With r²SCAN+rVV10, we obtain for CsRbWS4 in P21/m (at 300 K) a median free path ℓ of the phonons that carry heat of 8.8 nm, a median group speed of heat-conducting phonon modes of 1.4 km/s and a median τph (heat carriers) of 5.7 ps.